Calculated properties

Br-covered Si(100) at 3.4 Br atoms/nm², starting from the clean p(2×2) buckled-dimer surface, lateral cell area of 1.18 nm² | r2SCAN+rVV10 (remark: from a provisional projection) | baseline mean ICOHP per surviving Si–Si back bond, prior to modification, surface Si that goes on to bond 1 added Br: -5.59 eV | final-state average ICOHP of the unbroken back bonds to Si of surface Si atoms having 1 added Br neighbors: -5.26 eV
NiSi(010) (Pnma, b < a and b < c) with 7.1 Cl atoms per nm² adsorbed on the clean surface, lateral cell area of 1.13 nm² | r2SCAN+rVV10 (remark: a rebuilt layer, which a real surface needn't reach; from a provisional projection; the starting surface has a lower form) | mean ICOHP of the intact Ni–Si back bonds before modification, for surface Ni bonded to 1 Cl of the added atoms: -2.13 eV | post-modification mean ICOHP of surviving back bonds to Si at surface Ni bonded to 1 added Cl: -2.37 eV